α-Al2O3 (R-3c), Pd on Al's site, in its lowest form at each charge
functional: HSE06 hybrid DFT
remark: not checked against measurements
relaxation volume in charge state -1 with the Fermi level at the valence band maximum: 10.7 Å^3
relaxation volume at charge -1, Fermi level at the bottom of the conduction band: 2.5 Å^3

the gas-phase reaction CH3N(CH3)CH2CH2NCH2 → CH3N(CH3)CH2CH2 + CH2N
functional: a collision-limit estimate on ωB97M-V//PBE0-D3(BJ) with Lindemann falloff
remark: not checked against measurements
log10 of an upper bound on the rate constant in s⁻¹ at 300 °C, in 100 Pa of N2: -7.6

breaking of the Si–H bond in Si(OH)F2-H by aqueous HF2⁻, 3 further explicit waters, etchant at 1 mol/L, associative path
functional: PBE0-D3(BJ)/SMD//B3LYP-D4
remark: this method missed its lab check; in ωB97M-V/SMD it lies below a neighboring minimum, so is no barrier from that side
ΔG_TS1 relative to the sum of the isolated reactants (Si–F bond making, T = 25 °C): 19.2 kJ/mol

aqueous half-reaction [VO(OH)(H2O)4]²⁺ + e⁻ ⇌ [VO(OH)(H2O)4]⁺
functional: PBE0-D3(BJ)/SMD//B3LYP-D4 with no outer waters and a literature proton hydration energy
remark: the same calculation in ωB97M-V/SMD missed its lab check; the method's mean absolute error on like measurements is 0.38 V
E⁰ vs. standard hydrogen electrode: 1.63 V

gaseous TeMe(NCO)⁺, doublet, cation of: (isocyanato)(methyl)tellurium
functional: ωB97X-D3(BJ)
zero-point energy correction: 1.366 eV
lowest harmonic vibrational frequency: 80 1/cm
maximum harmonic vibrational wavenumber: 3196 1/cm

Mo (110), bare, reaction MoOCl4 → MoOCl3* + Cl* at a full inhibitor layer of butylphosphonic acid (bound by BuPO3H2 → PC4H10O3* + ½ H2; 5.9 per nm²), less one molecule per cell,, 1.54 nm² cell, gas at 10 Pa
functional: transition-state theory on r2SCAN+rVV10
remark: not checked against measurements; a product has no bond to the surface, and might desorb; each molecule is taken to wait as the bound ion; from a constrained structure, not a true saddle; the inhibitors move aside, over an unknown barrier; the reference layer relaxed to a lower form; the top may be a constrained point on the way into the layer; with estimated vibrations
base-10 logarithm of the reverse rate coefficient in s⁻¹ at 400 °C: 2.2

amorphous SiO2 surface with an OH density of 4.1 nm⁻², reaction O-H* + Hf(MeCp)2Me2 → O-Hf(MeCp)2Me* + CH4 (Hf(MeCp)2Me2 = dimethylbis(methylcyclopentadienyl)hafnium) at a full inhibitor layer of acetic acid (bound by AcOH + OH* → C2H3O2* + H2O; 3.4 per nm²), less one molecule per cell,, 1.45 nm² cell, gas at 10 Pa
functional: transition-state theory on r2SCAN+rVV10
remark: not checked against measurements; an unconfirmed saddle; one patch of a glass that a learned potential made; the slab has a lower form; with estimated vibrations
Arrhenius activation energy for reaction from the adsorbed state (250 °C): 0.65 eV
log10 A (s⁻¹), reaction from the adsorbed state, 250 °C: 11.2
base-10 logarithm of the unimolecular rate constant from the adsorbed state in s⁻¹ at 250 °C: 5.0
base-10 logarithm of the reverse rate coefficient in s⁻¹ at 250 °C: -11.8
log10 of the reactive sticking probability at 250 °C: -6.8

solid SiI4, molecular crystal, space group Pa-3, 8 formula units per primitive cell
functional: r2SCAN-D4//rev-vdW-DF2
remark: the same calculation in rev-vdW-DF2 missed its lab check on differences between like compounds
sublimation energy excluding zero-point and thermal contributions: 64.7 kJ/mol
enthalpy of sublimation at 298 K: 59.9 kJ/mol
DFT-D4 dispersion term in the electronic sublimation energy: 43.8 kJ/mol

bare (100) face of TiN, reaction Ru(EtCp)2 → C14H17Ru* + H* (by C-H scission, on the surface's metal atoms; Ru(EtCp)2 = bis(ethylcyclopentadienyl)ruthenium) at a full inhibitor layer of isopropanol (bound by iPrOH → C3H7O* + ½ H2; 5.0 per nm²), less one molecule per cell,, 1.78 nm² cell
functional: r2SCAN+rVV10
remark: not checked against measurements
ΔE_TS (vs. separated reactants): 1.47 eV
activation barrier relative to the adsorbed state: 2.16 eV
shift of the transition-state energy by the inhibitor, inhibited less uninhibited surface, each at its best site: 1.14 eV
reaction energy from the separated reactants to the adsorbed products: 0.35 eV

the gas-phase reaction Si(CH3)3(N(C(CH3)(NCH(CH3)2))(CH(CH3)2)) → Si(CH3)3(N(C(CH3)(NH))(CH(CH3)2)) + CH3CHCH2
functional: RPBE//PBE0-D3(BJ)
remark: not checked against measurements; a species has a lower, rearranged form
molar reaction enthalpy at 298 K: 29.7 kJ/mol

amorphous In-Ga-Zn oxide (In:Ga:Zn = 1:2:1), Ga atom (bonded to 4 O at 1.82 to 1.95 Å), defect-free, quenched sample 3
functional: r2SCAN meta-GGA
remark: such values missed their lab check; a learned potential made the glass
NQCC C_Q for Ga-71: 21.4 MHz
η_Q: 0.75

amorphous oxide of In and Ga in the atomic ratio 1:2, O atom (bonded to 1 In and 2 Ga; 2.93 Å from the defect) at interstitial H (charge -1; as H on metal; nearest metals In at 1.8 Å, Ga at 1.9 Å, Ga at 3.2 Å, In at 3.3 Å and Ga at 3.7 Å)
functional: r2SCAN meta-GGA
remark: such values missed their lab check; a learned potential made the glass; usually not the lowest form at this charge
C_Q(¹⁷O): 4.51 MHz
η_Q: 0.59